DFT results

With r²SCAN, we obtain for the orthorhombic Sc₅As₂Se (010) surface in Pnma (As-terminated, with Sc beneath) a surface energy of 1.18 J/m^2.

Calculations on the (001) surface of DyFeO3 in Pnma (ending in O over 2 O and Dy) with r²SCAN+U (remark: 4f levels left out) yield an E_CBM − ESS (lowest unoccupied surface state) of 0.17 eV and an azimuthally averaged tensile surface stress of 4.4 N/m.

Calculations on the cubic Ga₃AlSb₄ (110) surface in P-43m (GaAlSb₂-terminated, with Ga₂Sb₂ beneath, from the bulk band edges) with r²SCAN+rVV10 yield an electron affinity (EA) of 4.04 eV.

With r²SCAN, we obtain for the (010) surface of Pb3O4 in Pbam (ending in Pb (out of PbO) over O (out of PbO) and O) a shift of the outer Pb atoms toward the vacuum, relative to the slab midplane of -0.29 Å.

With HSE06, we obtain for a Hᵢ-N(O) pair in C-type Y₂O₃ a magnetic moment (q = +4) of 2 Bohr magnetons, a magnetic moment (q = +3) of 1 Bohr magnetons, a magnetic moment (q = 0) of 0 Bohr magnetons and a magnetic moment (q = -2) of 0 Bohr magnetons.

With r²SCAN, we obtain for the (111) surface of W6Fe6C in Fd-3m (ending in C over 3 Fe) a WF of 4.32 eV.

With r²SCAN+rVV10, we obtain for the (211) surface of zinc-blende MgSe in F-43m (ending in half a plane of MgSe over MgSe, from the bulk band edges) an ionization potential of 7.17 eV.

With r²SCAN+rVV10 with HSE06 band edges, we obtain for Hᵢ in trigonal KInBr₃ in P-3 a zero-phonon energy for hole capture at a centre of charge 0 of 2.19 eV, a structural relaxation energy after a defect of charge 0 captures a hole of 0.86 eV, a luminescence peak if a centre of charge 0 captures a hole radiatively of 1.34 eV and an emission FWHM at 300 K for hole capture in charge state 0 of 0.50 eV.

Calculations on the (20-1) surface of La3Co2Zn2 in C2/m (ending in half a plane of La over LaZn) with r²SCAN yield a shift of the outer La atoms toward the vacuum, relative to the slab midplane of -0.40 Å.

Calculations on Ta(W) in 3R-WSe₂ (at the chemical potential limit most favorable to the defect) with r²SCAN+rVV10 with HSE06 band edges yield a ΔEf(q = 0) with the Fermi energy at the VBM of 0.17 eV and a ΔEf(q = -1) with the Fermi energy at the VBM of 0.27 eV.

With r²SCAN+rVV10, we obtain for monoclinic C₁₄H₂₀Br₃IN₂ in C2/c a formation energy relative to the convex hull of 111 meV/atom, an E_coh of 4.42 eV atom⁻¹, a ρ of 2.02 g/cm3 and a formation energy with SOC of -0.171 eV atom⁻¹.

Calculations on the tetragonal CuCd₂GaTe₄ (110) surface in I-42m (Cd₂Te₂-terminated, with CuGaTe₂ beneath, from the bulk band edges) with r²SCAN+rVV10 yield an ionization potential of 5.07 eV.

With r²SCAN, we obtain for interstitial tin diffusion in ZnO (2+ charge state) (remark: this method missed its lab check) a (0 0 1) in-plane migration barrier of 1.01 eV.

With r²SCAN, we obtain for the (100) surface of Ca3AsN in Pnma (ending in Ca over CaAsN) an E_CBM − ESS (lowest unoccupied surface state) of 0.60 eV and an azimuthally averaged tensile surface stress of 0.7 N/m.

Calculations on Mn(Ta) in B-Ta₂O₅ with HSE06 yield an ε(+/0) − Ev of 0.79 eV, an Ec − ε(+/0) of 3.91 eV, an ε(0/-) − Ev of 1.18 eV, an Ec − ε(0/-) of 3.52 eV, an ε(-/2-) − Ev of 2.32 eV and an Ec − ε(-/2-) of 2.38 eV.

Calculations on V(Al) in orthorhombic Sr₂TbAlSe₅ in Cmc2₁ with r²SCAN+rVV10 with HSE06 band edges (remark: further charges may be stable) yield a 0–0 transition energy for electron capture starting from charge state -2 of 0.58 eV, a reorganisation energy λ for electron capture by a centre of charge -2 of 0.39 eV, a mean phonon energy ħω for electron capture at q = -2 of 17 meV, a lower-bound Huang-Rhys factor for capture of an electron by the defect with charge -2 of 22.7 and a classical electron capture barrier for charge state -2 of 0.02 eV.

Calculations on the (011) surface of CuCrZrS4 in Imma (ending in half a plane of Cr over Cu, from the bulk band edges) with r²SCAN yield an ionization potential of 4.91 eV.

Calculations on the orthorhombic Sr₅Nb₅O₁₇ (010) surface in Pnnm (O-terminated, with Sr beneath) with r²SCAN yield an azimuthally averaged tensile surface stress of 0.0 N/m.

Calculations on the (10-1) surface of SrRuF6 in P-1 (ending in F over F and F) with r²SCAN yield a local magnetic moment of the topmost Ru atoms of 1.13 Bohr magnetons.

With r²SCAN, we obtain for the orthorhombic SrAl₂S₄ (011) surface in Cccm (terminated by 2 S, with Al beneath, from the bulk band edges) an ionization potential of 6.94 eV.

Calculations on Se vacancy in Al2TeSe2 in I41md with r²SCAN+rVV10 with HSE06 band edges yield an emission FWHM at 300 K for hole capture in charge state -1 of 0.40 eV.

With r²SCAN, we obtain for the (001) surface of KBiP2S6 in P21 (ending in half a plane of K over S) a shift of the outer K atoms toward the vacuum, relative to the slab midplane of -0.43 Å.

Calculations on monoclinic Ni₃Se₄ with r²SCAN yield a NN Ni–Se separation of 2.40 Å.

With r²SCAN+rVV10, we obtain for BaCaPdAl in R3m a calculated energy band gap of an isolated layer of 0.00 eV.

With HSE06, we obtain for a statistically disordered mixed crystal of Ba₃V₁.₅Nb₀.₅O₈ in R-3m a calculated energy band gap of 5.44 eV.

With HSE06, we obtain for tin vacancy diffusion in rutile SnO₂ (4- charge state) (remark: In 72 sites r2SCAN's value is 2.70 eV, so it may not be converged with the cell's size; r2SCAN's value in the smaller cell, where this and the later corrections are taken, differs from the larger cell's by 0.26 eV; not checked against measurements) an E_mig for a single NN jump of 3.20 Å of 2.44 eV.

Calculations on Na migration by the interstitial mechanism in SiO2 (α-quartz, charge +1) with HSE06 (remark: this method missed its lab check) yield a migration energy along the [0 0 1] direction of 0.11 eV.

With r²SCAN, we obtain for a random alloy of W0.75Mo0.25 in Im-3m an alloy formation energy relative to the end members of 1.0 meV/atom, a regular-solution interaction parameter of 0.005 eV per shared site, a ρ of 16.97 g/cm3 and a relative volume deviation from Vegard's law of 0.0 %.

With r²SCAN, we obtain for the arsenopyrite-type RhP₂ (010) surface (P-terminated, with Rh beneath) a shift of the outer P atoms toward the vacuum, relative to the slab midplane of -0.01 Å.

Calculations on P(Si) in larnite (Ca₂SiO₄) (at the chemical potential limit most favorable to the defect) with r²SCAN with HSE06 band edges (remark: further charges may be stable) yield a formation energy for EF in the middle of the band gap of -0.24 eV.

Calculations on the monoclinic SrCa₅O₆ (111) surface in C2/m (Ca₂O₂-terminated, with SrCaO₂ beneath, from the bulk band edges) with HSE06 yield an ionization potential of 4.90 eV.

Calculations on a Zn(Ga)-Ge(Ga) pair in GaN with HSE06 yield a magnetic moment (q = 0) of 0 Bohr magnetons.